According to DFT (r2SCAN), In<sub>4</sub>Al<sub>2</sub>NSb<sub>2</sub>As<sub>3</sub> in Pm, monoclinic has an ω<sub>max</sub>(Γ) of the simulation cell of 491.1 cm⁻¹ and a ΔE<sub>mix</sub> vs. Pm In<sub>4</sub>Al<sub>2</sub>NSb<sub>5</sub> and Pm In<sub>4</sub>Al<sub>2</sub>NAs<sub>5</sub> of 20.71 meV atom⁻¹.
According to PET-MAD-S 1.6 (machine-learned potential), AuAlS<sub>2</sub> in I-42d, tetragonal has an ω<sub>max</sub>(Γ) of the simulation cell of 437.9 cm⁻¹.
At the PET-MAD-S 1.6 (machine-learned potential) level, Sc<sub>3</sub>SiTe<sub>2</sub> in C2/m, monoclinic shows an ω<sub>max</sub>(Γ) of the simulation cell of 345.1 cm⁻¹.
At the DFT (PBEsol) level, ZrMnCoSi in F-43m shows an ω<sub>max</sub>(Γ) of the simulation cell of 338.7 cm⁻¹.